Calculated properties

compound, case, functional, remark, Bader effective charge of fluorine in the ground state [e], "final-state partial charge on F from Bader analysis, including the charge of the core hole [e]", adsorbate's uptake of Bader electrons in response to core ionisation (overstates the charge transfer)
(110) face of silicon whose topmost atoms each carry a single hydrogen atom, "F atom (bonded to Si of the surface; one of 2 alike) of reacted XeF2 (split into Xe (with no bond to the surface) and 2 × F (on Si)), adsorbed at an areal density of 0.80/nm²", r2SCAN on r2SCAN+rVV10 geometries, other products may be lower, -0.86, -0.06, 0.20